DFT results

Within r²SCAN, interstitial H in non-crystalline In-Ga oxide of metal ratio In:Ga = 2:1 (180-atom cell, configuration 7, Fermi energy at the conduction band edge, ½H2 reference) (remark: a learned potential made the glass; the activation energy is too high, to judge by measurements) is found to have a formation energy of the most stable site plus percolation barrier for migration, charge +1 of -0.12 eV. The reaction C-H* + RuO4 → C-(RuO4·H)* at a full inhibitor layer of butanoic acid (bound by nPrCOOH + OH* → C4H7O2* + H2O; 0.7 per nm²) on methylated amorphous SiO2 with 2.8 Si-CH3/nm² and 1.4 OH/nm² (model of SiOCH) (surface cell area 1.45 nm²) was studied in r2SCAN+rVV10 (remark: one patch of a glass that a learned potential made; the slab may have a lower form), where its atoms-in-molecules (AIM) charge of the reacting C atom at the transition state equals -0.84 e and its atoms-in-molecules (AIM) charge of the reacting H atom at the transition state equals 0.44 e. Within TASK on r2SCAN geometries, As-doped 3C-SiC (F-43m, 7.6×10²⁰ cm⁻³, 1.56% of C sites substituted) (non-SOC calculation, ordered array of neutral impurities, host at its undoped r2SCAN lattice constants) (remark: not checked against measurements; the Fermi level is uncertain) is found to have an ε_F − ε_c of 0.415 eV. Within r2SCAN+rVV10, an N atom (in C4H12N2Si; bonded to 2 C and Si, and to Ru of the surface) of reacted SiH2(NMe2)2 (split into C4H12N2Si (on O and Ru) and 2 × H (on Ru)) on Ru(0001), with a quarter layer of O in hcp hollows (2×2) (coverage 0.99 per nm²) (remark: other products may be lower) is found to have a shortest N-C bond distance of 1.47 Å, a distance from N to its farthest bonded C neighbor of 1.48 Å, a N-Si bond distance of 1.83 Å, a N–Ru bond length to the surface of 2.24 Å and a z coordinate relative to the highest non-hydrogen atom of the slab without adsorbate of 1.1 Å. ZrNi4Zn [F-43m] (r2SCAN structure) was studied in LAK + Boltzmann transport with a constant mean free path (remark: not checked against measurements), where its orbital MR (B ⊥ I, Bλ = 100 T nm, three-axis average) equals 2.1 %, its orbital MR (B ⊥ I, Bλ = 1000 T nm, three-axis average) equals 70 %, its longitudinal orbital MR ratio [ρ(B) − ρ(0)]/ρ(0) at Bℓ = 100 T nm, three-axis mean equals 1.0 % and its longitudinal orbital MR ratio [ρ(B) − ρ(0)]/ρ(0) at Bℓ = 1000 T nm, three-axis mean equals 21 %. solid Ir(C11H18P)(CO) (C11H18P has SMILES CCP(CC)CCc1cc[cH-]c1) (molecular crystal, space group Pna21, 4 formula units per primitive cell, hypothetical packing copied from the Rh analogue) was studied in rev-vdW-DF2 (remark: this method missed its lab check on differences between like compounds; this functional's sublimation energies depend on the pseudopotentials), where its electronic energy change on sublimation (no vibrational terms) equals 120.5 kJ/mol, its ΔH_subl at 298 K (est., static energy less 2RT) equals 115.5 kJ/mol, its intermolecular cohesive energy (molecules fixed in their crystal conformation) equals 130.0 kJ/mol and its negative of the intramolecular strain energy in the crystal equals -9.5 kJ/mol. Within ωB97M-V without VV10//ωB97X-D3(BJ), gaseous AlMeBr (name: bromo(methyl)aluminium) (remark: not checked against measurements) is found to have an electronic contribution to the mean static polarizability of 10.9 Å3. Within r2SCAN+rVV10, wurtzite GaN doped with 4.17% B on the cation sites ((0001) thin film under 0% biaxial strain, one quasirandom Ga46B2N48 supercell) is found to have a volume per cation of 22.07 Å3, a c/a ratio of 1.629, an average internal parameter u of 0.3766 and an average in-plane stress (positive = tensile, negative = compressive) of -0.1 GPa.